Calculated properties

MACE-MPA-0+D3(BJ) (machine-learned potential) run on ordered Cd0.75Hg0.25Cl1.25Br0.75 (Cm, no. 8) finished: softest optical mode frequency at q = 0 (negative if unstable) = 27.68 cm-1
PBE+D3(BJ) run on BiSbBr6 (R3) finished: softest optical mode frequency at q = 0 (negative if unstable) = 38.59 cm-1, ⟨ε∞⟩ = 5.146
MACE-MPA-0 (machine-learned potential) run on PdNiGe2 (P21/m, no. 11) finished: softest optical mode frequency at q = 0 (negative if unstable) = 81.98 cm-1
MACE-MPA-0 (machine-learned potential) run on ordered Ta0.5Nb0.5P (P-6m2, no. 187) finished: softest optical mode frequency at q = 0 (negative if unstable) = 109.3 cm-1
PET-OMat-S (machine-learned potential) run on TiVO4 (I-4m2, no. 119) finished: softest optical mode frequency at q = 0 (negative if unstable) = 88.50 cm-1
PET-OMat-S (machine-learned potential) run on Ti2CrN3 (I4/mmm, no. 139) finished: softest optical mode frequency at q = 0 (negative if unstable) = 109.5 cm-1
PBE run on TaWMo2 (Cmm2, no. 35) finished: softest optical mode frequency at q = 0 (negative if unstable) = 99.38 cm-1
PBEsol run on ZnSiCS (R3m, no. 160) finished: softest optical mode frequency at q = 0 (negative if unstable) = 119.6 cm-1
PET-MAD-S 1.6+D3(BJ) (machine-learned potential) run on BiSbSeTe2 (R3m) finished: softest optical mode frequency at q = 0 (negative if unstable) = 45.30 cm-1
PET-OMAD-S (machine-learned potential) run on Pb3S2Se (Immm, no. 71) finished: softest optical mode frequency at q = 0 (negative if unstable) = 32.18 cm-1
PET-OMAD-S (machine-learned potential) run on Pb4SnSeTe4 (R3m, no. 160) finished: softest optical mode frequency at q = 0 (negative if unstable) = 31.21 cm-1
PET-OMat-S (machine-learned potential) run on TiNiSi2 (Pmmn) finished: softest optical mode frequency at q = 0 (negative if unstable) = 128.2 cm-1
PET-OMAD-S (machine-learned potential) run on MoRuAl4 (Cmmm, no. 65) finished: softest optical mode frequency at q = 0 (negative if unstable) = 60.17 cm-1
PBE run on NbMoN2 (P-6m2, no. 187) finished: softest optical mode frequency at q = 0 (negative if unstable) = 150.7 cm-1
PBE+D3(BJ) run on Zn2PBr (R3m, no. 160) finished: softest optical mode frequency at q = 0 (negative if unstable) = 48.99 cm-1
rigid-ion Morse (force field) run on ordered Ba0.2Sr0.8O (Immm, no. 71) finished: softest optical mode frequency at q = 0 (negative if unstable) = 79.27 cm-1